Calculated properties

When F trapped at a vacancy of Ti in TiC in Fm-3m (F next to 5 Ti and 2 C, host C displaced off the lattice sites, including the vacancy's formation, F taken from F2 gas, removed Ti referred to the pure element) is calculated with RPBE on rescaled r2SCAN geometries (remark: not checked against measurements), the E_sol (no ZPE) is 1.44 eV and the E_sol incl. r2SCAN ZPE is 1.47 eV.
We ran r2SCAN on HSE06 geometries on Bi_Si in β-Si3N4 in P63/m, no. 176 (charge 0, spin 1/2, about Cs symmetry, nucleus: Bi with 4 N at 2.09 to 2.11 Å, part of the defect, 2.11 Å from the atom with the most spin) (remark: this charge is never the stable one) and found that its site spin magnetisation (Voronoi-cell integration) is 0.207 electrons.
We ran transition-state theory with Eckart tunneling on r2SCAN-D4//ωB97X-D3(BJ) on RhCl3 + H2O2 → Rh(OOH)Cl2 + HCl (gas-phase protonolysis) (remark: the same calculation in ωB97M-V missed its lab check on rates; a ground state's spin is unsure; overstated, as the saddle lies below the reactants) and found that its log₁₀[k_∞(100 °C)/(cm³ molec⁻¹ s⁻¹)] is -9.4, its log₁₀[k_∞(200 °C)/(cm³ molec⁻¹ s⁻¹)] is -9.4, its log₁₀[k_∞(300 °C)/(cm³ molec⁻¹ s⁻¹)] is -9.6 and its log₁₀[k_∞(400 °C)/(cm³ molec⁻¹ s⁻¹)] is -10.0.
We ran PBEsol on HSE06 geometries on W_i in zincblende GaAs in F-43m, no. 216 (charge +3, spin 3/2, about Td symmetry, nucleus: As with 4 Ga at 2.45 to 2.47 Å, 6.33 Å from the atom with the most spin, mean of 24 alike) (remark: the isotropic part lacks core polarization; in a test radical the isotropic part was over 25% off the all-electron value) and found that its isotropic part of the ⁷⁵As hyperfine interaction is 0.69 MHz and its axial component T of the As-75 hyperfine tensor (A∥ = a_iso + 2T) is 0.55 MHz.
We ran HSE06 on a nearest-neighbor V_O–La_Zr pair in baddeleyite (ZrO2) (most stable configuration of each charge state) (remark: not checked against measurements) and found that its charge-state -1 relaxation volume, Fermi level pinned to the valence band edge is 9.1 Å^3, its relaxation volume ΔV_rel of the -1 charge state, Fermi energy at the conduction band edge is 9.6 Å^3, its dE_f/dε_∥ ((001) biaxial strain, tension positive, charge state -1, E_F = E_VBM) is -193 meV/% and its first derivative of the defect formation energy with respect to tensile strain, [100] uniaxial stress, q = -1, Fermi level pinned at the top of the valence band is -75 meV/%.
When a Ga atom (bonded to 5 O; 3.98 Å from the defect) at an O vacancy with one H 2.9 Å away (charge -1; as H on metal; the missing O was bonded to 1 In and 2 Ga; the metals nearest to the vacant site are Ga at 1.4 Å, Ga at 1.6 Å, In at 2.2 Å, Ga at 2.8 Å and Ga at 3.5 Å) in amorphous 2:3:1 indium-gallium-zinc oxide is calculated with r²SCAN (remark: such values missed their lab check; a learned potential made the glass; metals trap two of the electrons, and in HSE06 such forms are almost never as stable as charge +1; the sign means little, as η is near 1), the ⁷¹Ga quadrupolar coupling constant C_Q is -2.3 MHz and the EFG asymmetry parameter η is 0.90.
When Ta diffusion along the coincidence interface of Mo(001) with TiN(001) (matched at 8:9 surface cells, rotated by 45°, TiN strained by -0.7% and -0.7%) is calculated with r²SCAN (remark: this method missed its lab check; an idealized interface), the energy of Ta in the substitutional position above its ground-state configuration there is 0.00 eV, the relative energy of the substitutional Ta–vacancy pair on Mo sites, referenced to the most stable Ta state there is 0.81 eV and the relative energy of the Ta interstitial or interstitialcy, referenced to the most stable Ta state there is 2.15 eV.
We ran optB88-vdW//rev-vdW-DF2 on the reaction Mo(CH2CHCH2)Cp(CO)2* + O* → MoCp(CO)2* + CH2CH(CH2)O* on Mo(111) (remark: the same calculation in rev-vdW-DF2 missed its lab check; a lower path, on which other bonds change too, may exist; the barrier may be far too high, as the path may not begin at the reactant's lowest pose; only an estimate, as no saddle converged) and found that its energy barrier measured from the isolated adsorbed reactants is 1.31 eV.
We ran r2SCAN with a full core hole on an O atom (neighbours Zn at 1.81 Å (which has 3 O), Ga at 1.84 Å (4 O), In at 2.07 Å (4 O); 2.31 Å from the defect) at an O vacancy (charge +2; the missing O was bonded to 2 In and 2 Zn; nearest metals In at 2.4 Å, Zn at 2.4 Å, Zn at 2.5 Å, In at 2.7 Å and Ga at 3.4 Å) in underdense amorphous InGaZnO4 of density 5.24 g/cm³ (smeared by 1 eV, energy axis anchored to the peak position measured for ZnO) (remark: such values missed their lab check; a learned potential made the glass) and found that its O K-edge absorption onset at a cross section of 0.25 Mb is 532.49 eV, its normalized first moment of the O K-edge XAS spectrum over 528–548 eV is 538.71 eV, its oxygen K-edge absorption peak energy (1st of 3 peaks) is 533.9 eV, its O K-edge absorption peak energy (2nd of 3 peaks) is 535.7 eV and its E_peak (O K-edge absorption, peak 3 of 3) is 546.8 eV.
We ran LC-ωPBE-D3(BJ)/SMD//B3LYP-D4 on Si-H bond oxidation of Si(OH)3-H by H2O2/HCl in water (3 extra explicit H2O, preassociated etchant at 1 mol/L, multistep oxidation) (remark: this method missed its lab check) and found that its Gibbs free energy of activation ΔG‡ at 25 °C for the greatest climb from the reactants or any previously reached minimum is 126.4 kJ mol⁻¹ and its log10 of the Eyring rate constant per bond (s⁻¹) at 25 °C and 1 M preassociated etchant is -9.4.
When a surface O atom (bonded to 2 Hf, and to Al of the adsorbate; 0.7 Å below the adsorbate-free surface's top heavy atom) beside the adsorbed product of the step O-AlMe(OiPr)* + H2O → O-Al(OH)(OiPr)* + CH4 (earlier: AlMe2(OiPr) monomer binds at O-H and loses Me as CH4) on OH-terminated m-HfO2(-111) (terminal OH: 2.3 nm⁻², bridging OH: 2.3 nm⁻²) (adsorbed at a surface density of 0.76 × 10¹⁴ per cm²) is calculated with PBEsol ΔSCF on r2SCAN+rVV10 geometries (remark: its lab check passed, but had no case like this; the product may have lower forms), the O 1s BE (vs. E_vac of the adsorbate-free surface, one-point calibration to experiment) is 535.38 eV and the ΔE_B(O 1s) relative to the substrate line is 0.04 eV.
We ran rev-vdW-DF2//r2SCAN+rVV10 on iPrOH adsorbed on GaN(0001), with OH on three in four of the top Ga atoms and H2O on the rest (molecular adsorption, coverage 0.95 nm⁻²) (remark: not checked against measurements; the slab has an unscreened polarization field; the surface is metastable, as it has a lower form) and found that its adsorbate binding energy E_b (more negative = stronger binding) is -0.85 eV.
We ran RPBE on rescaled r2SCAN geometries on the Ru-C pair (Ru on Cu's site and interstitial C) in CuAl2 in I4/mcm, no. 140 (θ phase, supercell of 96 sites, pair separation 2.39 Å, 2 common host neighbours, C coordinated by 4 Al) (remark: not checked against measurements) and found that its binding energy E_b (positive values indicate an attractive interaction) is 0.127 eV.
When a nearest-neighbor V_O–Y_Zr pair in zircon (ZrSiO4) (charge 0, spin 1/2, about Cs symmetry, nucleus: Zr with 8 O at 2.11 to 2.28 Å, 3.66 Å from the atom with the most spin) is calculated with HSE06 (remark: this charge is never the stable one; the isotropic part is numerically unsure by about 3 MHz; the isotropic part lacks core polarization), the A(⁹¹Zr) principal value (smallest in magnitude) is -13.5 MHz, the A(⁹¹Zr) principal value (middle in magnitude) is -13.7 MHz and the zirconium-91 principal hyperfine coupling (largest in magnitude) is -20.5 MHz.
When solid Re(C10H8N)(CO)3 (C10H8N has SMILES C1=C[N-]C(=C2C=CC=C2)C=C1) (molecular crystal, SG P21/c, 4 f.u./primitive cell) is calculated with r2SCAN-D4//rev-vdW-DF2 (remark: the same calculation in rev-vdW-DF2 missed its lab check on differences between like compounds; melting and decomposition are ignored; this method overstates metal-organics' vapor pressures, on average over tenfold; a very soft mode may overstate the entropy and pressure), the log10(p_vap/Pa) at 25 °C is -1.8, the log10(p_vap/Pa) at 50 °C is -0.3, the log10(p_vap/Pa) at 100 °C is 2.1, the log10(p_vap/Pa) at 150 °C is 4.0 and the equilibrium sublimation temperature at p = 1 Torr is 373 K.
We ran ωB97M-V//ωB97X-D3(BJ) on the gas-phase dissociative electron attachment e⁻ + Pt(OH)(hfac) → Pt(OH)⁻ + hfac (hfac: hexafluoroacetylacetonato) (remark: not checked against measurements) and found that its thermochemical threshold E_th(0 K) is 1.83 eV.
We ran HSE06 on r2SCAN geometries on an O atom (bonded to 4 Zn; 3.47 Å from the defect) at an O vacancy with one H 2.3 Å away (charge -1; as H on metal; the missing O was bonded to 2 Ga and 1 Zn; the metals nearest to the vacant site are Ga at 1.6 Å, Ga at 1.8 Å, Zn at 2.5 Å, Zn at 2.9 Å and Zn at 3.3 Å) in amorphous Ga-Zn oxide (Ga:Zn = 1:5) (remark: such values missed their lab check; a learned potential made the glass; metals trap two of the electrons, and in HSE06 such forms are almost never as stable as charge +1) and found that its NQCC C_Q for ¹⁷O is -1.61 MHz.
When a w-Al0.67Sc0.33N(0001) capacitor (Pt(111) electrodes, shorted, V = 0) (8 cation planes thick, ordered alloy with zigzag chains of the rarer cation, fcc Pt strained to fit the film, abrupt single-domain model, polarized from bottom to top, with one N moved from the film's outermost layer into the electrode at the bottom interface, one per 55 Å², neutral cell) is calculated with PBEsol on r2SCAN+rVV10 geometries (remark: not checked against measurements; an electrode reconstructed), the energy cost of moving the N atom from the film into the electrode is 1.88 eV.
When an O atom (bonded to 3 In at 2.17 to 2.42 Å and 1 Hf at 2.21 Å; 5.0 Å from the defect's centre; 1.1 Å into the amorphous In3GaZn2O8 from the interface) at an O vacancy (charge 0; 0.1 Å into the amorphous HfO2 from the interface) in a stack of amorphous HfO2 on amorphous In3GaZn2O8 is calculated with r2SCAN ΔSCF on HSE06 geometries (remark: atoms' shifts narrowly missed their lab check; one small model of the interface), the O 1s chemical shift relative to the same atom in the absence of the defect is 0.03 eV.
We ran HSE06 on a nearest-neighbor Cr_i–C_Si pair in Si-I (overall spin moment 5 μB when the defect charge is +1, 4 μB when it is 0, metastable arrangement when it is 0) (remark: the pair isn't bound at some charges; a lower electronic state isn't ruled out) and found that its trap level E_t − E_v (+/0) is 1.04 eV and its trap depth E_c − E_t (+/0) is 0.10 eV.
When Al(N(CH3)2)2Cl → Al(N(CH3)2)Cl + N(CH3)2 (all species adsorbed, RuAl(110), Al/Ru termination) is calculated with RPBE//rev-vdW-DF2, the activation barrier relative to the adsorbed reactant is 0.74 eV and the E_TS − E(gas-phase reactant) is -0.40 eV.
When W (bcc) sigma-5 (310)[001] symmetric tilt boundary containing Ru (replacing W at the most compressed boundary site, coverage of one solute atom per 0.79 nm²) is calculated with r²SCAN (remark: this method missed its lab check), the segregation energy from substitutional solution in bulk tungsten (negative when the solute is bound) is -0.16 eV.
We ran rev-vdW-DF2 on the reaction MoOCl* → MoO* + Cl* on Si-terminated Mo3Si(110) precovered with 14.8 Si per nm² (1.35 nm² cell) (remark: the layer has a lower arrangement that the search missed; the surface itself rearranges) and found that its stretched Mo-Cl bond length in the TS geometry (bond breaking) is 3.21 Å, its imaginary frequency of the transition state (magnitude, rigid slab) is 35 cm⁻¹, its Q_ads^TS (Bader, net) is -1.57 e and its ZPE correction to the forward barrier is 0.00 eV.
We ran B3LYP-D4/C-PCM on the second saddle point along the reaction path for Zr–O bond rupture by HF in water-solvated ZrF3-OZr(OH)3 (cluster model for ZrO2) (3 further explicit waters, etchant at 1 mol/L, a path on which the metal first binds the new group; at this point: 2 H transfers) and found that its Zr-O bond distance (bond to the leaving group) is 1.957 Å and its magnitude of the unstable-mode frequency is 534 cm⁻¹.
We ran harmonic transition-state theory on RPBE//rev-vdW-DF2 on SiBr2I2(ads) → SiBr2I(ads) + I(ads) on TiSi(210) (Si termination, b < c < a setting) (remark: an adsorbate has partly split; it probably has a faster way to split; no saddle, as the path falls straight to the products; further bonds break past the saddle) and found that its log10(k_1/s⁻¹), forward step, T = 200 °C is 11.7, its log10(k_1/s⁻¹), forward step, T = 300 °C is 11.8 and its log10(k_1/s⁻¹), forward step, T = 400 °C is 11.9.
We ran GGA-PBEsol on a single Sn adatom on Hf(0001) (remark: the same calculation in r2SCAN+rVV10 missed its lab check on barriers) and found that its hopping barrier along the easiest diffusion direction is 0.167 eV.
When the aqueous cleavage of the Si-O bond of Si(OH)3-OPO(OH)2 (a cluster model of phosphosilicate glass) by HF2⁻ with NH4⁺ (explicit solvation by 3 extra waters, 1 molar etchant in preassociated form, associative channel) is calculated with ωB97M-V/SMD//B3LYP-D4 (remark: this method missed its lab check), the Gibbs free energy of activation ΔG‡ at 25 °C for the greatest climb from the reactants or any previously reached minimum is 33.4 kJ mol⁻¹ and the log10 of the Eyring rate constant per bond (s⁻¹) at 25 °C and 1 M preassociated etchant is 6.9.
When the step HCOOH* + Cl* → HCOO* + HCl* on Ru(0001) with a preadsorbed Cl coverage of 5.9 nm⁻² (slab area 1.02 × 10⁻¹⁴ cm² per cell) is calculated with rev-vdW-DF2 (remark: not checked against measurements), the ΔE of reaction with adsorbates at infinite separation is 0.31 eV.
We ran G0W0@ωB97X-D3(BJ)//ωB97X-D3(BJ) on gaseous Ta(OMe)2 (name: dimethoxotantalum) (remark: not checked against measurements; a ground state's spin is unsure) and found that its vertical ionization energy from occupied level 7 (counted from the HOMO, degenerate levels as one) is 15.8 eV, its vertical ionization energy from occupied level 8 (counted from the HOMO, degenerate levels as one) is 16.8 eV, its vertical ionization energy from occupied level 9 (counted from the HOMO, degenerate levels as one) is 22.1 eV, its vertical ionization energy from occupied level 10 (counted from the HOMO, degenerate levels as one) is 22.7 eV, its vertical ionization energy from occupied level 11 (counted from the HOMO, degenerate levels as one) is 30.2 eV and its vertical ionization energy from occupied level 12 (counted from the HOMO, degenerate levels as one) is 30.9 eV.
We ran RPBE//rev-vdW-DF2 on the MoH2* + H* -> MoH* + H2* step on the Si-terminated Mo5Si3(110) slab (remark: a much lower path may exist) and found that its energy barrier measured from the isolated adsorbed reactants is 1.93 eV.
When Cu_Hf in zircon-type HfSiO4 (charge -1, spin 1, about C2v symmetry, nucleus: Si with 4 O at 1.61 to 1.63 Å, 2.67 Å from the atom with the most spin) is calculated with r2SCAN on HSE06 geometries, the site spin magnetisation (Voronoi-cell integration) is -0.003 electrons.
We ran harmonic transition-state theory on optB88-vdW//rev-vdW-DF2 on dissociation of adsorbed Ni(cyclo[CCHCHCHCH]) into Ni* and cyclo[CCHCHCHCH]* on Ni(111) (remark: the same calculation in rev-vdW-DF2 missed its lab check on barriers; an adsorbate's ring lies on the surface, and has nearly left its metal; the saddle has no imaginary mode on a rigid slab) and found that its log10(k_1/s⁻¹), forward step, T = 200 °C is 4.4, its log10(k_1/s⁻¹), forward step, T = 300 °C is 5.9 and its log10(k_1/s⁻¹), forward step, T = 400 °C is 6.9.